First-principles data

Formula, Symmetry, System, Theory, Strain energy per atom [meV/atom], "σ (uniaxial, tension positive) [GPa]"
Bi₁₂O₂₀Sn, I23, -3.6% uniaxial strain along [111], MACE-MPA-0 (machine-learned potential), 4.122, -2.142